Computed values

We ran r²SCAN+rVV10 on I substituting for Te (site 1 of 4) in TiMo3Te8 (Cm) (1 in 16) and found that its unit cell dimension a is 7.197 Å, its cell length b is 28.14 Å, its c lattice constant is 3.576 Å, its average bond length at the dopant site (3 nearest neighbors) is 2.792 Å and its ΔV/V (per-atom volumes) is 0.933 %.